Simulation summary

When the Σ7 (321)[-111] symmetric tilt grain boundary in bcc Mo (pulled along its normal at 0 K with the lateral lattice held, 30-site bicrystal 2.7 Å across at its narrowest with boundaries 13 Å apart, 450 eV cutoff, strain counted from the clean bicrystal's length, tension positive) is calculated with RPBE, the normal component of stress at 0% extension is -0.2 GPa, the normal component of stress at 3% extension is 8.7 GPa, the normal component of stress at 6% extension is 15.8 GPa, the normal component of stress at 9% extension is 21.1 GPa, the normal component of stress at 9.75% extension is 21.9 GPa and the normal component of stress at 10.5% extension is 19.5 GPa.